{"compound": "hexagonal In2Pt4LaCa", "space_group": "P-6m2, hexagonal", "system": "Fe-on-Pt substitution (Fe_Pt) (next to 3 Ca, 3 In, 1 La and 4 Pt), substituted fraction x = 1/16", "method": "DFT-r2SCAN", "electronic density of states near the Fermi level (within about 0.4 eV) [states/eV per atom]": 0.465, "spin polarization ratio near the Fermi energy [%]": -11.99, "largest single-site spin moment (m_max) [Bohr magnetons]": 3.030}